First-principles data

Calculations on a Zn atom (bonded to 4 O at 1.91 to 2.06 Å) in amorphous InGaZnO_x (In/Ga/Zn molar ratio 3/1/2) (no defects, quench #2) with r2SCAN with semicore states (remark: such values missed their lab check; a learned potential made the glass) yield a quadrupole coupling C_Q of ⁶⁷Zn of 26.2 MHz.

With LAK on r2SCAN geometries, we obtain for a Zn atom (bonded to 3 O; to 4 O without the defect; 1.53 Å from the defect) at an O vacancy (charge 0; the missing O was bonded to 1 In, 1 Ga and 1 Zn; nearest metals Zn at 1.5 Å, Ga at 1.7 Å, In at 2.7 Å, Zn at 3.2 Å and Zn at 3.4 Å) in amorphous In-Ga-Zn oxide (In:Ga:Zn = 5:1:6) (remark: such values missed their lab check; a learned potential made the glass; it may ionize in a larger cell) a quadrupole coupling C_Q of ⁶⁷Zn of 20.4 MHz.

Calculations on a Zn atom (bonded to 4 O at 1.93 to 2.00 Å) in amorphous InGaZnO_x (In/Ga/Zn molar ratio 4/2/3) (no defects, quench #6) with r2SCAN with semicore states (remark: such values missed their lab check; a learned potential made the glass) yield a quadrupole coupling C_Q of ⁶⁷Zn of 14.2 MHz.

With r²SCAN, we obtain for a Zn atom (bonded to 4 O; 2.27 Å from the defect) at an O vacancy (charge +2; the missing O was bonded to 1 In, 1 Ga and 1 Zn; nearest metals Ga at 1.9 Å, In at 2.1 Å, Zn at 2.3 Å, Zn at 3.2 Å and Zn at 3.3 Å) in amorphous InGaZnO_x (In/Ga/Zn molar ratio 1/1/4) (remark: such values missed their lab check; a learned potential made the glass; includes a lasting rearrangement of the glass) a quadrupole coupling C_Q of ⁶⁷Zn of 17.3 MHz and a field-gradient asymmetry η of 0.60.

With LAK on r2SCAN geometries, we obtain for a Zn atom (bonded to 4 O at 1.95 to 1.98 Å) in amorphous InGaZnO_x (In/Ga/Zn molar ratio 1/2/1) (no defects, quench #1) (remark: such values missed their lab check; a learned potential made the glass) a quadrupole coupling C_Q of ⁶⁷Zn of -6.1 MHz.

With LAK on r2SCAN geometries, we obtain for a Zn atom (bonded to 5 O; 2.70 Å from the defect) at interstitial H (charge -1; as a hydroxyl; nearest metals Zn at 2.4 Å, Zn at 2.5 Å, Zn at 2.6 Å, Zn at 2.6 Å and Zn at 2.7 Å) in amorphous In-Zn oxide (In:Zn = 1:3) (remark: such values missed their lab check; a learned potential made the glass; it may ionize in a larger cell; metals trap two of the electrons, and in HSE06 such forms are almost never as stable as charge +1) a quadrupole coupling C_Q of ⁶⁷Zn of 14.3 MHz.

With r2SCAN with semicore states, we obtain for a Zn atom (bonded to 4 O at 1.97 to 2.06 Å) in amorphous indium zinc oxide with an atomic In:Zn ratio of 1:1 (no defects, quench #1) (remark: such values missed their lab check; a learned potential made the glass) a quadrupole coupling C_Q of ⁶⁷Zn of 20.3 MHz.

Calculations on a Zn atom (bonded to 5 O; 3.66 Å from the defect) at interstitial H (charge -1; as H on metal; nearest metals Zn at 1.6 Å, Zn at 1.7 Å, Zn at 2.2 Å, Zn at 2.8 Å and Zn at 3.2 Å) in amorphous gallium zinc oxide with an atomic Ga:Zn ratio of 1:5 with r²SCAN (remark: such values missed their lab check; a learned potential made the glass; usually not the lowest form at this charge; includes a lasting rearrangement of the glass) yield a quadrupole coupling C_Q of ⁶⁷Zn of -18.5 MHz and a field-gradient asymmetry η of 0.81.